Formula, System, Method, Remark, Result
"thermal ALD of TiSi2 on Si-terminated C49-TiSi2(021) (axes a < c < b) from Ti(CH3)2Cp2, then Si3H8", "doses: 10 Pa for 2 s then 100 Pa for 10 s, with 5 s purges", a mean-field microkinetic model on rev-vdW-DF2 (worse than guessing on published processes), "this model missed its lab check; the model has no sink for the precursor's carbon, so any that stays limits growth; no growth of TiSi2, with solid SiC favoured; that may be false, as this functional puts deposition too far uphill", net Si atom uptake per ALD cycle at 100 °C 0.00 atoms/nm²; net Ti atom uptake per ALD cycle at 100 °C 0.00 atoms/nm²; net Si atom uptake per ALD cycle at 200 °C 0.00 atoms/nm²; net Ti atom uptake per ALD cycle at 200 °C 0.00 atoms/nm²; net Si atom uptake per ALD cycle at 300 °C 0.00 atoms/nm²; net Ti atom uptake per ALD cycle at 300 °C 0.00 atoms/nm²
"plasma-free ALD of ZrSi2 on the Si-terminated (021) face of ZrSi2 (axes ordered c < a < b) with alternating ZrBr4 and SiH3Cl pulses, ZrBr4 first", "doses: 10 Pa for 2 s then 100 Pa for 10 s, with 5 s purges", a mean-field microkinetic model on optB88-vdW//rev-vdW-DF2 (worse than guessing on published processes), "this model missed its lab check; some by-products' volatility is assumed; no growth of ZrSi2, with solid ZrCl3 favoured; that may be false, as this functional puts deposition too far uphill", net Si atom uptake per ALD cycle at 100 °C 0.00 atoms/nm²; net Zr atom uptake per ALD cycle at 100 °C 0.00 atoms/nm²
"thermal ALD of Ni2Si on Ni-terminated δ-Ni2Si(100) (axes b < a < c) from Ni(iPr-amd)2, then SiH3N(CH3)2", "doses: 10 Pa for 2 s then 100 Pa for 10 s, with 5 s purges, iPr-amd: N,N'-diisopropylacetamidinate", a mean-field microkinetic model on optB88-vdW//rev-vdW-DF2 (worse than guessing on published processes), "this model missed its lab check; growth from the precursor alone may be false; the model has no sink for the precursor's carbon, so any that stays limits growth; saturation is unsure, as dense layers rebuild the surface; no growth of Ni2Si, with solid C favoured; that may be false, as this functional puts deposition too far uphill", net Si atom uptake per ALD cycle at 200 °C 0.00 atoms/nm²
"thermal ALD of TiSi on Si-terminated TiSi(210) (axes b < c < a) from Ti(C6H6)2, then Si2Cl6, then H2", "doses: 10 Pa for 2 s then 100 Pa for 10 s then 100 Pa for 10 s, with 5 s purges", a mean-field microkinetic model on optB88-vdW//rev-vdW-DF2 (worse than guessing on published processes), "this model missed its lab check; the model has no sink for the precursor's carbon, so any that stays limits growth; some by-products' volatility is assumed; self-limited growth; the deposit may be partly another silicide or the metal", net Si atom uptake per ALD cycle at 400 °C 0.79 atoms/nm²; net Ti atom uptake per ALD cycle at 400 °C 1.0 atoms/nm²